First-principles data

When orthorhombic Ba(ClO$_{4}$)$_{2}$ (space group Fddd) is calculated with r2SCAN, the electronic permittivity by r2SCAN is 2.53.

We ran r2SCAN on CdZnTe2 (space group I-42d) and found that its electronic permittivity by r2SCAN is 7.70.

We ran r2SCAN on Ga8BiAs7 (space group F-43m) and found that its electronic permittivity by r2SCAN is 14.00.

When SrTiO3 (Pm-3m) is measured, the electronic permittivity is 6.1 (refractive index squared). When cubic SrTiO3 (space group Pm-3m) is calculated with r2SCAN, the electronic permittivity by r2SCAN is 5.64.

We ran r2SCAN on TaSb3O7 (space group P-1) and found that its electronic permittivity by r2SCAN is 5.32.

We ran r2SCAN on monoclinic Cu$_{2}$ZnSiTe$_{2}$Se$_{2}$ (space group C2) and found that its electronic permittivity by r2SCAN is 9.77.

When orthorhombic TaO(AsO$_{4}$) (space group Pnma) is calculated with r2SCAN, the electronic permittivity by r2SCAN is 3.54.

When tetragonal MgHgZn$_{2}$Se$_{4}$ (space group I-4) is calculated with r2SCAN, the electronic permittivity by r2SCAN is 6.61.

We ran r2SCAN on trigonal Ra$_{5}$Ta$_{4}$O$_{15}$ (space group P-3m1) and found that its electronic permittivity by r2SCAN is 4.38.

When triclinic Li$_{2}$Sr$_{2}$Si$_{5}$O$_{13}$ (space group P-1) is calculated with r2SCAN, the electronic permittivity by r2SCAN is 2.55.

When Mg2(BO3)F (space group Pnma) is calculated with r2SCAN, the electronic permittivity by r2SCAN is 2.53.

When orthorhombic HgZn$_{2}$Te$_{3}$ (space group Imm2) is calculated with r2SCAN, the electronic permittivity by r2SCAN is 9.30.

We ran r2SCAN on orthorhombic Sc$_{3}$BO$_{6}$ (space group Pnma) and found that its electronic permittivity by r2SCAN is 3.94.

We ran r2SCAN on monoclinic CaCuInTe$_{3}$ (space group Cm) and found that its electronic permittivity by r2SCAN is 7.89.

When chalcopyrite BeSnAs2 (space group I-42d) is calculated with r2SCAN, the electronic permittivity by r2SCAN is 11.40.

We ran r2SCAN on orthorhombic TlAsO$_{2}$ (space group Pca2$_{1}$) and found that its electronic permittivity by r2SCAN is 4.85.

When SiO2 (amorphous) is measured, the electronic permittivity is 2.13 (293 K, square of refractive index). We ran r2SCAN on tetragonal SiO$_{2}$ (space group I-42d) and found that its electronic permittivity by r2SCAN is 2.15.

We ran r2SCAN on Mg2SnSiP4 (space group I-4) and found that its electronic permittivity by r2SCAN is 7.97.

When ErSc(BO3)2 (space group R-3) is calculated with r2SCAN, the electronic permittivity by r2SCAN is 3.39.

We ran r2SCAN on trigonal Mg$_{2}$In$_{2}$Te$_{5}$ (space group P-3m1) and found that its electronic permittivity by r2SCAN is 8.05.

We ran r2SCAN on KCuZrS3 (space group Cmcm) and found that its electronic permittivity by r2SCAN is 7.10.

We ran r2SCAN on K2Ba2O3 (space group C2/m) and found that its electronic permittivity by r2SCAN is 3.32.

When trigonal CuScS$_{2}$ (space group P3m1) is calculated with r2SCAN, the electronic permittivity by r2SCAN is 9.26.

When orthorhombic MgCd$_{2}$Se$_{3}$ (space group Imm2) is calculated with r2SCAN, the electronic permittivity by r2SCAN is 5.54.